Simulation summary

crystal & system & functional & remark & result \\
\hline
O-deficient, Gd-doped monoclinic ZrO2 (P21/c), 12.5% of cation sites holding Gd and 3.12% of O sites empty for charge neutrality & epitaxially strained to the (001) plane of the polar phase at 0% biaxial strain, in its own lowest-energy orientation, single Zr28Gd4O62 SQS & r²SCAN+rVV10 & - & average dynamical charge of Gd, Born (transverse) 4.01 e; average dynamical charge of Zr, Born (transverse) 5.24 e; average dynamical charge of O, Born (transverse) -2.62 e \\
polar orthorhombic (Pca21) HfO2 with Gd on 12.5% of the cation sites, Ce on 6.25% of the cation sites and compensating vacancies on 3.12% of the O sites & stress-free, one quasi-random Hf26Gd4Ce2O62 cell & r²SCAN+rVV10 & the polar phase is strongly distorted & average dynamical charge of Gd, Born (transverse) 4.00 e; average dynamical charge of Hf, Born (transverse) 5.21 e; average dynamical charge of Ce, Born (transverse) 5.26 e; average dynamical charge of O, Born (transverse) -2.61 e \\
monoclinic P21/c Hf0.5Zr0.5O2 co-doped with Gd (12.5%) and Ta (12.5%) on the cation sublattice & σ = 0, single SQS configuration, Hf12Zr12Gd4Ta4O64 & r²SCAN+rVV10 & - & average dynamical charge of Gd, Born (transverse) 3.99 e; average dynamical charge of Hf, Born (transverse) 5.22 e; average dynamical charge of Zr, Born (transverse) 5.28 e; average dynamical charge of Ta, Born (transverse) 6.26 e; average dynamical charge of O, Born (transverse) -2.61 e \\
(Gd, Nb)-codoped t-ZrO2 (P42/nmc) with dopants on 12.5% and 12.5% of cation sites, respectively & σ = 0, single SQS configuration, Zr24Gd4Nb4O64 & r²SCAN+rVV10 & - & average dynamical charge of Gd, Born (transverse) 4.12 e; average dynamical charge of Zr, Born (transverse) 5.48 e; average dynamical charge of Nb, Born (transverse) 5.97 e; average dynamical charge of O, Born (transverse) -2.68 e \\
ZrO2 in the monoclinic P21/c phase with cation-site fractions of 12.5% Gd and 6.25% Si and a compensating O-site vacancy fraction of 3.12% & σ = 0, single SQS configuration, Zr26Gd4Si2O62 & r²SCAN+rVV10 & - & average dynamical charge of Gd, Born (transverse) 4.01 e; average dynamical charge of Zr, Born (transverse) 5.20 e; average dynamical charge of Si, Born (transverse) 3.85 e; average dynamical charge of O, Born (transverse) -2.56 e \\
O-deficient, Gd-doped monoclinic ZrO2 (P21/c), 6.25% of cation sites holding Gd and 1.56% of O sites empty for charge neutrality & epitaxially strained to the (001) plane of the polar phase at -2% biaxial strain, in its own lowest-energy orientation, single Zr30Gd2O63 SQS & r²SCAN+rVV10 & - & average dynamical charge of Gd, Born (transverse) 3.98 e; average dynamical charge of Zr, Born (transverse) 5.28 e; average dynamical charge of O, Born (transverse) -2.64 e \\
tetragonal P42/nmc Hf0.5Zr0.5O2 co-doped with Gd on 6.25% of cation sites and F on 3.12% of anion sites & σ = 0, single SQS configuration, Hf15Zr15Gd2O62F2 & r²SCAN+rVV10 & - & average dynamical charge of Gd, Born (transverse) 4.05 e; average dynamical charge of Hf, Born (transverse) 5.26 e; average dynamical charge of Zr, Born (transverse) 5.37 e; average dynamical charge of O, Born (transverse) -2.65 e; average dynamical charge of F, Born (transverse) -1.59 e \\